DFT results

We ran DFT-PBEsol on Ir4BeAl3 [Im-3m] and found that its calculated band gap is 0.00 eV.

When CaAl2Te4 [I-4] is calculated with DD-r2SCANH with spin-orbit coupling, the calculated band gap is 3.19 eV.